H_i in amorphous InGaZnO4, simulation cell of 168 atoms, sample ID 3, Fermi level at the conduction band bottom, energies vs. ½H2 by r2SCAN (remark: a learned potential made the glass; not checked against measurements; includes a lasting rearrangement of the glass) => energy of formation at the most favourable site as a hydroxyl group with two neighbouring trapped electrons (charge -1) -0.10 eV